Simulation summary

| Crystal | Method | Remark | Result |
|---|---|---|---|
| ZrC(100)/1L ZrS₂ contact | r2SCAN+rVV10 with HSE06 band edges | this method failed a lab check: a barrier's change between two contacts, against spectra | n-type barrier height 0.268 eV; p-type barrier height 1.718 eV |
| largely disordered Zr3Zn on amorphous Al2O3 with 7 O/nm² between them | r2SCAN meta-GGA | a learned potential made the glass; this method failed its lab check | metal gate effective work function 3.617 eV |
| Pb(111) on a HfGeO₄(112) substrate | r2SCAN+rVV10 | this method failed a lab check: a work of adhesion's change between two substrates | work of separation 1.07 J m-2; metal–substrate work of adhesion W_a (not exceeding 2σ_metal) 0.93 J m-2; contact angle (CA) 0 ° |
| R-3m KErS2(0001) on P-421m BaS3(101) | r2SCAN+rVV10 | - | work of separation 0.60 J m-2; closest atomic contact across the interface 3.00 Å; potential step due to the interface dipole -3.03 eV |